When Y at an interstitial site (Y_i) in diamond cubic silicon (charge +1, spin 1, about C3v symmetry, nucleus: Y with 10 Si at 2.56 to 2.87 Å, part of the defect and with the most spin) is calculated with r²SCAN on HSE06 geometries (remark: the ground state is unsure), the net spin within the atom's Voronoi cell is 0.305 electrons. We ran r²SCAN on HSE06 geometries on F on O's site in HfO2 [Pca21] (charge 0, spin 1/2, on the O site with 3 Hf at a mean 2.10 Å, about C1 symmetry, nucleus: F with 3 Hf at 2.19 to 2.28 Å and 1 O at 2.49 Å, part of the defect, 2.19 Å from the atom with the most spin) (remark: this charge is never the stable one; the electron may be partly the host's own) and found that its net spin within the atom's Voronoi cell is 0.008 electrons. We ran PBEsol on HSE06 geometries on a N vacancy (V_N) in sinoite (disilicon dinitride oxide) (charge 0, spin 1/2, about C1 symmetry, nucleus: Si with 1 O at 1.62 Å and 3 N at 1.72 to 1.73 Å, 3.04 Å from the atom with the most spin) (remark: a lower, rearranged state exists; the state is in doubt) and found that its net spin within the atom's Voronoi cell is 0.009 electrons. When interstitial Co in 4H-SiC [P63mc] (4H polytype, charge +1, spin 1, about C3v symmetry, nucleus: Si with 4 C at 1.88 to 1.90 Å, 3.78 Å from the atom with the most spin, mean of 3 alike) is calculated with r²SCAN on HSE06 geometries, the net spin within the atom's Voronoi cell is 0.010 electrons.